HSE06+D3 run on selenium tetrafluoride (SeF4) in P2_12_12_1 finished: volume per atom = 16.3 Å^3/atom